[r2SCAN on r2SCAN+rVV10 geometries] a free-standing (010) film of 6 cation layers cut from polar orthorhombic (Pca21) ZrO2, polar axis c, with 4 H2O taken up on each face per 27 Å² cell (remark: the same calculation in r2SCAN+rVV10 missed its lab check; the bare film is only metastable): energy change from the bare film (per H2O taken up, negative if favorable) = -1.164 eV
[rev-vdW-DF2] reaction Ni(iPr-dad)2* → Ni(iPr-dad)* + iPr-dad* on Ni/Si-terminated NiSi(010) (axes b < a < c), iPr-dad: 1,4-diisopropyl-1,4-diazabutadiene (remark: this method puts whole depositions too far uphill; the surface itself rearranges): reaction energy (each species adsorbed separately) = -2.60 eV
[DFT-HSE06] an O vacancy near the interface of nitrided SiO2 on 4H-SiC(11-20), 4.6 Å into the amorphous SiO2 from interface 1, at a site bonded to 2 Si (remark: one site in one model): net spin moment (charge state 0) = 0.00 μB, shortest distance across the vacancy, Si-Si (charge state 0) = 2.41 Å
[HSE06 on r2SCAN geometries] amorphous phase of In-Ga-Zn-O with 1:4:1 cation stoichiometry, In atom (bonded to 5 O; to 4 O without the defect; 2.76 Å from the defect) at an O vacancy holding two H (charge +2; as one H on metal and a hydroxyl; the missing O was bonded to 1 In, 1 Ga and 1 Zn; nearest metals Ga at 2.0 Å, In at 2.2 Å, Zn at 2.2 Å, Ga at 3.2 Å and Ga at 3.8 Å) (remark: such values missed their lab check, which had only other elements; a learned potential made the glass): quadrupole coupling C_Q of ¹¹⁵In = 197 MHz
[HISS] Si dangling bond back-bonded to two Si and one O near the HfSiO4/Si(001) interface, 0.7 Å into the Si from interface 1, the upper (001) face of Si against HfSiO4, total charge +1, reaction: Si-H + H in a bond of the channel → bare Si + H2 (remark: one path at one site in one model; the same calculation in HSE06 missed its lab check): reverse barrier = 0.76 eV
[RPBE] ZnSe (space group F-43m), stretched along [110], otherwise unconstrained (remark: the same calculation in r2SCAN missed its lab check): ideal tensile strength (first peak of the true stress) = 7.83 GPa
[DFT-HSE06] wurtzite AlN (space group P63mc), Os on Al's site, charge 0, spin 1/2, about Cs symmetry, nucleus: Al with 4 N at 1.89 to 1.92 Å, 3.3 Å from the atom with the most spin, mean of 2 alike (remark: the isotropic part lacks core polarization): isotropic ²⁷Al hyperfine coupling a = 3.77 MHz, axial ²⁷Al hyperfine coupling b (A∥ = a + 2b) = 0.53 MHz
[HSE06 on r2SCAN geometries] (100) silicon substrate, originally bare with buckled dimers in a p(2×2) pattern, that has taken up 6.8 × 10¹⁴ HF/cm², recoil ejection of H from the surface, momentum imparted along the outward normal to H lying 1.88 Å below the uppermost atom and held to the surface by 1 H-Si bond, 1.18 nm² surface cell at 0 K (remark: the same calculation in r2SCAN missed its lab check on differences between elements' cohesive energies): frozen-atom removal energy (to take neutral H far away with every atom frozen) = 3.50 eV
[ωB97M-V//ωB97X-D3(BJ)] the gas-phase dissociative electron attachment e⁻ + YEt2(NH2) → YEt(NH2) + C2H5⁻ (remark: not checked against measurements): thermochemical threshold energy at 0 K = 3.05 eV
[HSE06 on r2SCAN geometries] a-GaZnO (Ga:Zn = 2:1), Ga atom (bonded to 4 O; to 5 O without the defect; 2.30 Å from the defect) at an O vacancy holding two H (charge +2; as one H on metal and a hydroxyl; the missing O was bonded to 2 Ga and 2 Zn; nearest metals Ga at 1.7 Å, Ga at 2.3 Å, Zn at 2.4 Å, Zn at 2.5 Å and Ga at 3.5 Å) (remark: such values missed their lab check; a learned potential made the glass): quadrupole coupling C_Q of ⁷¹Ga = -15.8 MHz
[optB88-vdW on rev-vdW-DF2 geometries] pristine ZrN(100), ordered monolayer of the carboxylic acid C9H18O2 (R-COOH → RCOO* + ½ H2, R = octyl), 3.82 × 10¹⁴ molecules/cm², 2 per cell (remark: not checked against measurements; noisy by about 0.05 eV): work function of the uncoated surface = 2.70 eV
[rev-vdW-DF2] Cu(CH3N(CH3)CH2C(CH3)O)(dmap) adsorbed on Al/Cu-terminated η2-CuAl(001) (axes b < c < a), dmap: 1-dimethylamino-2-propoxide: net Bader charge on the adsorbate = -1.88 e, work function change on adsorption (one adsorbate per 1.48 nm²) = -1.08 eV, highest harmonic wavenumber of the adsorbate = 3065 cm-1
[binary-encounter-Bethe (BEB) theory on G0W0 levels//ωB97X-D3(BJ)] gaseous CHF2OCH3, name: difluoromethyl methyl ether (remark: not checked against measurements): electron energy at the peak of the ionization cross section = 100 eV
[r2SCAN ΔSCF on HSE06 geometries] a-HfO2 on a-Al2O3, O atom (bonded to 2 Al at 1.78 to 1.79 Å and 1 Hf at 2.04 Å; 3.3 Å from the defect's centre; 1.0 Å into the amorphous Al2O3 from the interface) at interstitial H (charge +1; 0.6 Å into the amorphous HfO2 from the interface) in a stack (remark: atoms' shifts narrowly missed their lab check; one small model of the interface; includes a wider rearrangement of the stack): core-level O 1s binding-energy shift (relative to the same atom without the defect) = 0.14 eV
[DFT-HSE06] rutile TiO2, Tc substitutional on Ti (Tc(Ti)), charge -2, spin 3/2, about Cs symmetry, nucleus: Tc with 6 O at 1.97 to 2.06 Å, part of the defect and with the most spin (remark: transition-metal guests' couplings missed their lab check; this charge is never the stable one; the orbital term is left out, and may be large): isotropic ⁹⁹Tc hyperfine coupling a = -244 MHz, axial ⁹⁹Tc hyperfine coupling b (A∥ = a + 2b) = 40.6 MHz
[r2SCAN+rVV10] single Ag atom adsorbed on TiN(111) with a monolayer of NH in the positions the next N layer would occupy (remark: an idealized termination): distance to the nearest H atom (at its lowest site) = 2.35 Å, height above the clean surface's outermost atom (at its lowest site) = 1.79 Å, Bader charge (at its lowest site) = -0.28 e, magnitude of its Hirshfeld spin moment (at its lowest site) = 0.00 μB
[DFT-r2SCAN] a-InZnO (In:Zn = 1:5), O atom (bonded to 4 Zn; 3.03 Å from the defect) at interstitial H (charge -1; as a hydroxyl; nearest metals Zn at 2.4 Å, Zn at 2.6 Å, Zn at 2.7 Å, Zn at 2.9 Å and Zn at 3.0 Å) (remark: such values missed their lab check; a learned potential made the glass; it may ionize in a larger cell; metals trap two of the electrons, and in HSE06 such forms are almost never as stable as charge +1): quadrupole coupling C_Q of ¹⁷O = -2.18 MHz, field-gradient asymmetry η = 0.83
[HSE06 on r2SCAN geometries] amorphous phase of In-Ga-Zn-O with 2:1:2 cation stoichiometry, H atom (of a hydroxyl; nearest O at 0.981 and 1.97 Å; its O has Zn at 1.96 Å (which has 4 O), Zn at 2.01 Å (4 O), In at 2.28 Å (6 O)) at interstitial H (charge +1; as a hydroxyl; nearest metals Zn at 2.5 Å, Zn at 2.5 Å, Ga at 2.5 Å, In at 2.7 Å and In at 3.2 Å) (remark: such values missed their lab check, which had only other elements; a learned potential made the glass): quadrupole coupling C_Q of ²H = 0.246 MHz, field-gradient asymmetry η = 0.02
[r2SCAN+rVV10] α-cristobalite SiO2(101) with 4.9 Si-CH3 per nm², band of the umbrella of CH3 bonded to Si (8 modes per cell), lateral cell size 1.6 nm² (remark: not checked against measurements): infrared intensity (per cell, field normal to the surface) = 170 km/mol
[DFT-r2SCAN] amorphous phase of In-Ga-Zn-O with 1:1:2 cation stoichiometry, O atom (bonded to 4 In; 3.96 Å from the defect) at an O vacancy (charge +2; the missing O was bonded to 2 In and 2 Zn; nearest metals Zn at 1.8 Å, In at 2.3 Å, In at 2.3 Å, Zn at 2.8 Å and Ga at 3.3 Å) (remark: not checked against measurements; a learned potential made the glass; without the cell's charged background, about 0.2 eV higher per unit of positive charge; with the core hole its sign may differ): initial-state O 1s binding-energy shift (relative to its element's mean in the defect-free film) = -0.03 eV, initial-state O 1s binding-energy shift (relative to the same atom without the defect) = -0.16 eV
[r2SCAN on r2SCAN+rVV10 geometries] bare Si0.5Ge0.5(100), with buckled dimers (p(2×2)), C atom (bonded to H and 2 C; C-C 1.37 to 1.43 Å) of intact adsorbed Ru(EtCp)2, coverage 0.82 per nm² (remark: one random arrangement of the alloy; partly dissociated, with a bond stretched by over 18%; less sure, as electrons probably drifted into a level that the hole pulls down): Bader charge of C (with the core hole, counting its charge) = -1.23 e, adsorbate's gain of Bader electrons with the core hole (which overstates the charge transfer) = 0.32
[PBEsol ΔSCF on r2SCAN+rVV10 geometries] bare β-Si3N4(0001), Ta atom (bonded to 5 N, and to N of the surface) of intact adsorbed Ta(NMe2)5, coverage 0.67 per nm² (remark: its lab check passed, but had no case like this; the surface is metastable, as it has a lower form; its calibration, in a metal, may not carry over; at best metastable, as a reacted form is lower; less sure, as electrons probably drifted into a level that the hole pulls down; less sure for a transition metal in a compound): core-level Ta 4f7/2 binding energy (from the vacuum level of the adsorbate-free surface, calibrated to one measured line) = 30.90 eV
[DD-PBE0] interstitial hydrogen in amorphous indium aluminum zinc oxide (In:Al:Zn = 3:1:2), S4 (154-atom structural model) (remark: a learned potential made the glass; not checked against measurements): transition level below conduction band (+1/-1, between each charge's most stable site, counting only the hydride at -1) = -0.63 eV, transition level below conduction band (+1/-1, between each charge's most stable site) = -0.18 eV
[harmonic transition-state theory on RPBE//rev-vdW-DF2] the reaction Ru(EtCp)2* → Ru(EtCp)* + (EtCp)* on Ru(10-15) precovered with 5.9 O per nm², 1.69 nm² cell (remark: the layer rearranges into a higher form than its reference, and a lower one may exist; an adsorbate's ring lies on the surface, and has nearly left its metal; an adsorbed state may be short-lived; the search may have missed a lower arrangement of the layer; may be too fast, as any rise to the separated fragments isn't counted; the reactant is unbound in this method, so this means little): log10 of the forward rate constant in s⁻¹ (200 °C) = 9.7, log10 of the forward rate constant in s⁻¹ (300 °C) = 10.3, log10 of the forward rate constant in s⁻¹ (400 °C) = 10.8